Calculations on the Ru(CF3C(O)CC(CF3)O) adspecies on (0001)-oriented Ru with rev-vdW-DF2 yield a shortest bond from adsorbate Ru to surface Ru of 2.31 angstrom, a closest C(ads)–Ru(surf) contact of 2.08 angstrom, a closest O(ads)–Ru(surf) contact of 2.00 angstrom, a Ru-O bond length of the adsorbed species of 1.91 angstrom, a longest intra-adsorbate O-C bond length of 1.38 angstrom and a d_max(C-C) within the adsorbate of 1.54 angstrom.

With PBEsol ΔSCF on r2SCAN+rVV10 geometries, we obtain for a surface Al atom (bonded to 4 O; 2.9 Å below the adsorbate-free surface's top heavy atom) beside reacted CF2 (turned into CH2F2O (with H2O from the slab, with no bond to the surface)) on amorphous Al2O3 surface with OH at an areal density of 7.2 nm⁻² (coverage 0.90 per nm²) (remark: its lab check passed, but had no case like this; one small patch, and a learned potential made the glass; the surface is metastable, as it has a lower form; other products may be lower) a ΔBE(Al 2p3/2) vs. the substrate peak of 0.37 eV.

With RPBE//r2SCAN+rVV10, we obtain for the reaction Hf(hfac)2* + 2 Cl* → Hf vacancy + HfCl2(hfac)2(g) at a top Hf atom (originally bonded to 4 O and 3 Cl) on chlorinated m-HfO2(-111) with 9.2 Cl/nm² (1.31 nm² cell) (remark: not checked against measurements; includes the strain of a crowded layer; may include a rearrangement of the surface) an E_des of the etch product of -1.81 eV.

With RPBE on r2SCAN geometries, we obtain for a neutral Ru vacancy in RuTi in Pm-3m (rich limits set by the pure elements or spontaneous vacancies, ignoring other compounds) (remark: not checked against measurements) a formation energy under Ru-rich conditions of 2.51 eV and a formation energy under Ti-rich conditions of 1.03 eV.

With scalar-relativistic ωB97M-V, we obtain for an isolated pair of neutral Cd and Sn atoms (lowest electronic state found, classical scattering by the repulsive part of the potential, by centre-of-mass energy) (remark: not checked against measurements) a diffusion cross-section Q⁽¹⁾ at E = 100 eV of 5.45 Å², a diffusion cross-section Q⁽¹⁾ at E = 300 eV of 3.57 Å², a diffusion cross-section Q⁽¹⁾ at E = 1000 eV of 1.99 Å² and a diffusion cross-section Q⁽¹⁾ at E = 3000 eV of 1.09 Å².

Calculations on the As-B pair (As(Si)–B(Si)) in 4H-silicon carbide (in its lowest form at each charge) with DFT (r2SCAN) (remark: not checked against measurements) yield a relaxation volume of the defect with charge 0 of -4.4 Å^3, a rate of change of formation energy with (001) in-plane biaxial tensile strain at charge 0 of 117 meV/%, a strain sensitivity of the defect formation energy under [100] uniaxial tensile stress, signed minimum over orientations (q = 0) of 47 meV/% and a dE_f/dε for uniaxial stress ∥ [100] (ε > 0 in tension, q = 0, max. over orientations) of 48 meV/%.

Calculations on the Al-As pair (Al(Si)–As(Si)) in α-quartz silica (charge +1, spin 1/2, about C1 symmetry, nucleus: Al with 4 O at 1.68 to 1.81 Å, part of the defect, 1.81 Å from the atom with the most spin) with r2SCAN on HSE06 geometries (remark: HSE06, which gave the structure, may spread the hole too far; the isotropic part lacks core polarization) yield an isotropic component of the aluminum-27 hyperfine interaction of -26.3 MHz and a ²⁷Al dipolar hyperfine coupling b (A∥ = a_iso + 2b) of 0.41 MHz.

With PBE0-D3(BJ), we obtain for the gas-phase reaction cyclo[C(CH2CH3)(SiI3)CHCHCHCH] → cyclo[C(CHCH3)CHCHCHCH] + SiHI3 (remark: the same calculation in ωB97M-V missed its lab check on main-group barriers) an Eyring activation enthalpy at 298 K (single step) of 279.1 kJ mol⁻¹ and a ΔS‡(298 K, 1 bar), single step of 4 J/(mol K).

Calculations on gaseous OsOCl2⁻ (anion of: dichlorooxoosmium) with ωB97M-V//ωB97X-D3(BJ) yield a multiplicity of the electronic ground state of 2.

With r2SCAN with semicore states, we obtain for a Zn atom (bonded to 3 O at 1.85 to 1.98 Å) in amorphous ternary oxide containing gallium and zinc in a mole ratio of 1 to 5 (defect-free, quenched sample 2) (remark: such values missed their lab check; a learned potential made the glass) a C_Q (e²qQ/h) of ⁶⁷Zn of 51.2 MHz.

Calculations on the gas-phase reaction NbMeCl4 → NbCl4 + Me with a collision-limit estimate on ωB97M(2)//PBE0-D3(BJ) (remark: not checked against measurements) yield a log10(k∞,max/s⁻¹) at 200 °C of -0.3, a log10(k∞,max/s⁻¹) at 300 °C of 2.9 and a log10(k∞,max/s⁻¹) at 400 °C of 5.1.

Calculations on iridium in #225 (in shear on (111) along [11-2], other stresses relaxed) with DFT (PBEsol) (remark: past the first instability in r2SCAN) yield a τ_true at shear strain γ = 12.2% of 19.7 GPa, a τ_true at shear strain γ = 14% of 20.5 GPa, a τ_true at shear strain γ = 15.3% of 20.7 GPa, a τ_true at shear strain γ = 17.5% of 20.2 GPa and a τ_true at shear strain γ = 21% of 16.1 GPa.

Calculations on the reaction [C4H7O]* + Hf(NMe2)4 → NMe2* + [C4H7O]Hf(NMe2)3* (Hf(NMe2)4 = tetrakis(dimethylamido)hafnium) at a full inhibitor layer of butanal (bound by butanal → C4H7O* + ½ H2; 5.9 per nm²), less one molecule per cell, on Mo (110), bare (1.54 nm² cell) with r2SCAN+rVV10 (remark: not checked against measurements; from a constrained structure, not a true saddle) yield a TS energy relative to separated reactants of 3.16 eV and an activation barrier relative to the adsorbed state of 3.93 eV.

With r2SCAN on HSE06 geometries, we obtain for the Fe-vacancy pair (Fe(Ga)–Vac(Ga)) in wurtzite gallium nitride (charge -2, spin 3, about C1 symmetry, nucleus: N with 1 Fe at 1.84 Å and 2 Ga at 1.86 to 1.87 Å, 1.84 Å from the atom with the most spin) (remark: the sign means little, as η is near 1) an e²Qq/h (¹⁴N) of 1.19 MHz.

With ωB97M-V//ωB97X-D3(BJ), we obtain for gaseous Mn(O2CH) (name: (formato)manganese) a proportion of Mn 4s character in the vertically ionised molecular orbital of 75 %, a proportion of O 2p character in the vertically ionised molecular orbital of 9 %, a contribution from outside the free atoms' occupied shells to the orbital emptied by vertical ionisation of 12 % and an RMS radius of the vertically ionized orbital of 1.8 angstrom.

With ωB97M-V//ωB97X-D3(BJ), we obtain for InH⁻ formation by electron attachment to gas-phase InH2 with loss of a neutral hydrogen atom (remark: not checked against measurements) a thermochemical reaction threshold ΔE(0 K) of 1.19 eV.

Calculations on a freestanding 0.4 nm (001) film of dimolybdenum nitride in #141 (6 atomic layers) with PBEsol on rescaled r2SCAN geometries (remark: not checked against measurements) yield an excess energy with respect to bulk at 0 K of 0.658 eV per atom and a surface excess energy based on nominal area at 0 K of 1.77 J m-2.

With hybrid DFT (HSE06), we obtain for C at an interstitial site (C(i)) in monoclinic zirconia in #14 (charge +1, spin 1/2, about C1 symmetry, nucleus: O with 3 Zr at 2.02 to 2.13 Å, 2.56 Å from the atom with the most spin) (remark: this charge is never the stable one) a Fermi contact hyperfine coupling a_iso of ¹⁷O of -7.34 MHz, a ¹⁷O anisotropic hfi parameter (A∥ − a)/2 of -2.28 MHz, a net unpaired spin inside the atomic Voronoi polyhedron of 0.014 electrons, a l = 0 projected spin population in the atom's PAW sphere of 0.001 electrons and a net p-electron spin within the atom's projector augmented-wave sphere of 0.010 electrons.

With ωB97M-V//ωB97X-D3(BJ), we obtain for MoO2Cl⁻ formation by electron attachment to gas-phase MoO2HCl with loss of a neutral hydrogen atom (remark: not checked against measurements; a ground state's spin is unsure) a thermochemical reaction threshold ΔE(0 K) of 0.35 eV.

Calculations on interstitial B in ScAl7N8 in Cm (an ordered alloy) with r2SCAN with HSE06 band edges (remark: a lower state may be missing; an unsure finite-size correction; such peaks were too low in GaN) yield an emission peak energy for radiative electron capture in charge state +3 of 2.05 eV.

With r2SCAN+rVV10, we obtain for polar orthorhombic (Pca21) Hf0.5Zr0.5O2 with Pb on 3.12% of the cation sites and compensating vacancies on 1.56% of the O sites (stress-free, one quasi-random Zr16Hf15PbO63 cell) (remark: not checked against measurements) a BH of 205 GPa and a shear modulus (Voigt–Reuss–Hill average) of 108 GPa.

Calculations on the reaction Al* + F* + SiBr4(g) → AlBr* + SiFBr3(g) at the added Al atom (originally bonded to 5 F) on α-AlF3(01-12) with one added AlF3 unit (1.92 nm² cell) with r2SCAN+rVV10 (remark: not checked against measurements) yield a reaction energy of the ligand's uptake of -0.19 eV.

Calculations on the gas-phase dissociative ionization e⁻ + WOF4(NHMe2) → WF4(NHMe2)⁺ + O + 2 e⁻ with ωB97M-V//ωB97X-D3(BJ) (remark: not checked against measurements) yield a thermochemical reaction threshold ΔE(0 K) of 14.23 eV.

With scalar-relativistic ωB97M-V, we obtain for an isolated pair of neutral Ru and Pb atoms (lowest electronic state found, head-on collision, by centre-of-mass energy) (remark: not checked against measurements; lacks spin-orbit coupling, which matters here) a closest-approach distance at 1 eV of 2.026 angstrom, a closest-approach distance at 3 eV of 1.933 angstrom, a closest-approach distance at 10 eV of 1.760 angstrom, a closest-approach distance at 30 eV of 1.537 angstrom and a closest-approach distance at 100 eV of 1.259 angstrom.